DFT (PBEsol) run on Ag2 Ge1 S3 (Cc) finished: wavenumber of the lowest-lying optical phonon at the Brillouin zone centre (negative if imaginary) = 23.64 cm⁻¹
r2SCAN meta-GGA run on Fe6 Ge2 Si1 (P-62m) finished: wavenumber of the lowest-lying optical phonon at the Brillouin zone centre (negative if imaginary) = 72.67 cm⁻¹
DFT (PBEsol) run on B3 Ta1 V1 (Cmcm) finished: wavenumber of the lowest-lying optical phonon at the Brillouin zone centre (negative if imaginary) = 135.3 cm⁻¹
MACE-MPA-0 (machine-learned potential) run on Rh2InSn (I4/mmm) (remark: doubtful: it relaxed to a cell whose proportions differ from the given one's by over 8%) finished: wavenumber of the lowest-lying optical phonon at the Brillouin zone centre (negative if imaginary) = 109.5 cm⁻¹
DFT (PBEsol) run on Ga1 Mg1 Sc1 (P63/mmc) finished: wavenumber of the lowest-lying optical phonon at the Brillouin zone centre (negative if imaginary) = 97.74 cm⁻¹
SevenNet-0 (machine-learned potential) run on O1 Sc3 (P6322) finished: wavenumber of the lowest-lying optical phonon at the Brillouin zone centre (negative if imaginary) = -235.6 cm⁻¹
DFT (PBEsol) run on ordered Sr0.7Ca0.3 (P-1) finished: wavenumber of the lowest-lying optical phonon at the Brillouin zone centre (negative if imaginary) = 35.33 cm⁻¹
PET-OMAD-S+D3(BJ) (machine-learned potential) run on Bi5SbSe3Te6 (Cm) finished: wavenumber of the lowest-lying optical phonon at the Brillouin zone centre (negative if imaginary) = 28.86 cm⁻¹
DFT (PBEsol) run on Co1 Ge2 Ir1 (Fm-3m) finished: wavenumber of the lowest-lying optical phonon at the Brillouin zone centre (negative if imaginary) = 148.9 cm⁻¹
MACE-MPA-0 (machine-learned potential) run on Ge1 Si3 V1 W1 (Amm2) finished: wavenumber of the lowest-lying optical phonon at the Brillouin zone centre (negative if imaginary) = 144.1 cm⁻¹
DFT (PBEsol) run on Bi1 F2 Sr2 (I4/mmm) finished: wavenumber of the lowest-lying optical phonon at the Brillouin zone centre (negative if imaginary) = 71.48 cm⁻¹
PET-MAD-S 1.6 (machine-learned potential) run on HfAgGe2 (P4/nmm) finished: wavenumber of the lowest-lying optical phonon at the Brillouin zone centre (negative if imaginary) = 41.57 cm⁻¹
DFT (PBEsol) run on La1 Rh9 Sc2 (C2/m) finished: wavenumber of the lowest-lying optical phonon at the Brillouin zone centre (negative if imaginary) = 26.40 cm⁻¹
DFT (PBEsol) run on Ag1 As2 (P21/c) finished: wavenumber of the lowest-lying optical phonon at the Brillouin zone centre (negative if imaginary) = 48.84 cm⁻¹
DFT (PBEsol) run on Fe1 Pd6 Zn5 (C2/m) finished: wavenumber of the lowest-lying optical phonon at the Brillouin zone centre (negative if imaginary) = 55.79 cm⁻¹
PET-OMAD-S (machine-learned potential) run on Ga4AlSb5 (I-4m2) finished: wavenumber of the lowest-lying optical phonon at the Brillouin zone centre (negative if imaginary) = 44.06 cm⁻¹
DFT (PBEsol) run on As1 La1 N1 Zn1 (R3m) finished: wavenumber of the lowest-lying optical phonon at the Brillouin zone centre (negative if imaginary) = 85.45 cm⁻¹
DFT (PBEsol) run on Co3 Fe4 (I4/mmm) finished: wavenumber of the lowest-lying optical phonon at the Brillouin zone centre (negative if imaginary) = 131.3 cm⁻¹
DFT (PBEsol) run on Cd2ZnWO6 (P21/c) finished: wavenumber of the lowest-lying optical phonon at the Brillouin zone centre (negative if imaginary) = 51.46 cm⁻¹
SevenNet-0 (machine-learned potential) run on Cr1 V5 (P63/mmc) finished: wavenumber of the lowest-lying optical phonon at the Brillouin zone centre (negative if imaginary) = 64.98 cm⁻¹
DFT (PBEsol) run on Cu5 Rh1 (R32) finished: wavenumber of the lowest-lying optical phonon at the Brillouin zone centre (negative if imaginary) = 105.7 cm⁻¹
PET-OMat-S (machine-learned potential) run on Ag2 In1 Zn1 (I4/mmm) finished: wavenumber of the lowest-lying optical phonon at the Brillouin zone centre (negative if imaginary) = 66.62 cm⁻¹
DFT (PBEsol) run on Mg2 Rh1 Zr1 (I4/mmm) finished: wavenumber of the lowest-lying optical phonon at the Brillouin zone centre (negative if imaginary) = 121.1 cm⁻¹
PET-MAD-S 1.6 (machine-learned potential) run on HfRh3Ge2 (P63/mmc) finished: wavenumber of the lowest-lying optical phonon at the Brillouin zone centre (negative if imaginary) = 65.40 cm⁻¹
DFT (PBEsol) run on Br1 F2 Hg1 Rb1 (P21/m) finished: wavenumber of the lowest-lying optical phonon at the Brillouin zone centre (negative if imaginary) = 36.89 cm⁻¹
PET-OMat-S (machine-learned potential) run on La3Mn2N5 (Immm) (remark: not the ground state) finished: wavenumber of the lowest-lying optical phonon at the Brillouin zone centre (negative if imaginary) = 86.15 cm⁻¹
DFT (PBEsol) run on Cu1 Ta1 Zn2 (P4mm) finished: wavenumber of the lowest-lying optical phonon at the Brillouin zone centre (negative if imaginary) = 111.0 cm⁻¹
MACE-MPA-0 (machine-learned potential) run on P1 Pd2 (Cmc21) (remark: doubtful: it relaxed to a cell whose proportions differ from the given one's by over 8%) finished: wavenumber of the lowest-lying optical phonon at the Brillouin zone centre (negative if imaginary) = 45.28 cm⁻¹
PET-OMAD-S (machine-learned potential) run on Al1 Pd1 Ti1 Zn1 (F-43m) finished: wavenumber of the lowest-lying optical phonon at the Brillouin zone centre (negative if imaginary) = 115.6 cm⁻¹
DFT (PBEsol) run on Fe2 Ga1 Mn1 (Immm) finished: wavenumber of the lowest-lying optical phonon at the Brillouin zone centre (negative if imaginary) = 118.7 cm⁻¹
DFT (PBEsol) run on Ge2 Nb1 Sc2 Ta1 (P-4m2) finished: wavenumber of the lowest-lying optical phonon at the Brillouin zone centre (negative if imaginary) = 123.9 cm⁻¹
PET-OMat-S+D3(BJ) (machine-learned potential) run on WMo2Se4Te2 (Cm) finished: wavenumber of the lowest-lying optical phonon at the Brillouin zone centre (negative if imaginary) = 75.27 cm⁻¹